Calculated properties

| crystal | symmetry | case | functional | γ_surf [J/m2] |
|---|---|---|---|---|
| Al5O6(BO3) | Cmc21 | (010) surface | DFT-r2SCAN | 1.47 |